ωB97M(2) with measured sublimation enthalpies run on reaction Ru(EtCp)2(g) + 14 HCOOH(g) → Ru(s) + 28 CO(g) + 23 H2(g) (remark: the same calculation in ωB97M-V missed its lab check) finished: 298 K reaction enthalpy = 22.64 eV
CCSD(T) with measured sublimation enthalpies run on overall ALD reaction Mo(CH2CHCHCH2)3(g) + 3 CH3CH(CH3)OH(g) → Mo(s) + 3 CH3C(CH3)O(g) + 6 C2H4(g) finished: 298 K reaction enthalpy = 1.36 eV
CCSD(T) with measured sublimation enthalpies run on reaction IrF6(g) + (CH3)2NNH2(g) → Ir(s) + 2 HCN(g) + 6 HF(g) finished: 298 K reaction enthalpy = -6.03 eV
ωB97M(2) with measured sublimation enthalpies and rev-vdW-DF2's formation energy of the solid run on reaction 7 AlH3(N(CH3)3)(g) + TiI4(g) → Al3Ti(s) + 4 AlH2I(g) + 7 N(CH3)3(g) + 13/2 H2(g) (remark: the same calculation in ωB97M-V missed its lab check) finished: 298 K reaction enthalpy = 3.01 eV
ωB97M(2) with measured sublimation enthalpies run on reaction Rh(CH2CHCH2)(CO)2(g) + 21/2 H2O2(g) → Rh(s) + 5 CO2(g) + 13 H2O(g) (remark: the same calculation in ωB97M-V missed its lab check) finished: 298 K reaction enthalpy = -36.02 eV
ωB97M(2) with measured sublimation enthalpies and rev-vdW-DF2's formation energy of the solid run on reaction Ni(acac)2(g) + 2/3 Si3H8(g) → NiSi2(s) + 3 C2H2(g) + 4 CO(g) + 20/3 H2(g), acac: acetylacetonate (remark: the same calculation in ωB97M-V missed its lab check) finished: 298 K reaction enthalpy = 9.27 eV
ωB97M-V with measured sublimation enthalpies and rev-vdW-DF2's formation energy of the solid run on reaction Pt(acac)2(g) + SiH3CH3(g) → PtSi(s) + 2 CH3C(O)CHCCH2(g) + HCHO(g) + 2 H2(g) + H2O(g), acac: acetylacetonate (remark: this method missed its lab check) finished: 298 K reaction enthalpy = 2.06 eV
ωB97M-V with measured sublimation enthalpies and rev-vdW-DF2's formation energy of the solid run on reaction [Al(N(CH3)2)3]2(g) + 1/2 [RhCl3]2(g) → RhAl(s) + AlCl3(g) + 6 CH3NCH2(g) + 3 H2(g) (remark: this method missed its lab check) finished: 298 K reaction enthalpy = 2.75 eV
ωB97M-V with measured sublimation enthalpies and rev-vdW-DF2's formation energy of the solid run on reaction CoCp(CO)2(g) + 2 SiH4(g) → CoSi2(s) + 5/2 C2H2(g) + 2 CO(g) + 4 H2(g) (remark: this method missed its lab check) finished: 298 K reaction enthalpy = 2.93 eV
CCSD(T) with measured sublimation enthalpies and rev-vdW-DF2's formation energy of the solid run on TiSi2(s) formation via TiF4(g) + 12 SiH2Cl2(g) → TiSi2(s) + 8 SiHCl3(g) + 2 SiF2(g) + 8 H2(g) finished: 298 K reaction enthalpy = 0.34 eV
ωB97M-V with measured sublimation enthalpies and rev-vdW-DF2's formation energy of the solid run on reaction Ru(C6H6)(chd)(g) + Al(CH3)3(g) → RuAl(s) + chd(g) + 25/21 C6H6(g) + 3/14 H2(g) + 13/7 CH4(g), chd: 1,3-cyclohexadiene (remark: this method missed its lab check) finished: 298 K reaction enthalpy = -3.00 eV
ωB97M(2) with measured sublimation enthalpies and rev-vdW-DF2's formation energy of the solid run on the reaction IrH(PF3)4(g) + 10 Al(CH3)2Cl(g) + 13 H2(g) → IrAl(s) + 5 Al(CH3)Cl2(g) + 4 AlF3(g) + 15 CH4(g) + 4 PH3(g) (remark: the same calculation in ωB97M-V missed its lab check) finished: 298 K reaction enthalpy = -16.16 eV
ωB97M(2) with measured sublimation enthalpies and rev-vdW-DF2's formation energy of the solid run on formation of solid MoSi2 from Mo(C6H6)2(g), 2 SiHCl3(g) and 2 H2(g) with release of 2 C6H6(g) and 6 HCl(g) (remark: the same calculation in ωB97M-V missed its lab check) finished: 298 K reaction enthalpy = 1.70 eV
ωB97M(2) with measured sublimation enthalpies and rev-vdW-DF2's formation energy of the solid run on reaction Cu(acac)2(g) + 4 Al(C2H5)3(g) → CuAl2(s) + 2 Al(C2H5)2(acac)(g) + 8 C2H4(g) + 4 H2(g), acac: acetylacetonate (remark: the same calculation in ωB97M-V missed its lab check) finished: 298 K reaction enthalpy = 0.90 eV
ωB97M(2) with measured sublimation enthalpies and rev-vdW-DF2's formation energy of the solid run on reaction Ni(iPr-dad)2(g) + 2 SiH3Cl(g) → NiSi(s) + 10/3 CH3CHCH2(g) + SiCl2(g) + 2 CH3CN(g) + 2 HCN(g) + 5 H2(g), iPr-dad: 1,4-diisopropyl-1,4-diazabutadiene (remark: the same calculation in ωB97M-V missed its lab check) finished: 298 K reaction enthalpy = 5.42 eV
ωB97M(2) with measured sublimation enthalpies and rev-vdW-DF2's formation energy of the solid run on reaction 2 Ru(dmbd)(CO)3(g) + 3 SiCl4(g) + 4 H2(g) → Ru2Si3(s) + 4 CH3CCH(g) + 6 CO(g) + 12 HCl(g), dmbd: 2,3-dimethylbutadiene (remark: the same calculation in ωB97M-V missed its lab check) finished: 298 K reaction enthalpy = 17.33 eV
CCSD(T) with measured sublimation enthalpies and rev-vdW-DF2's formation energy of the solid run on reaction TiBr4(g) + 7/3 Al(CH3)3(g) + 7/2 H2(g) → TiAl(s) + 4/3 AlBr3(g) + 7 CH4(g) finished: 298 K reaction enthalpy = -4.73 eV
ωB97M-V with measured sublimation enthalpies and rev-vdW-DF2's formation energy of the solid run on reaction 3/2 [RhCl(PF3)2]2(g) + 11/2 SiH4(g) → Rh3Si4(s) + 6 PF3(g) + 3/2 SiCl2(g) + 11 H2(g) (remark: this method missed its lab check) finished: 298 K reaction enthalpy = -3.97 eV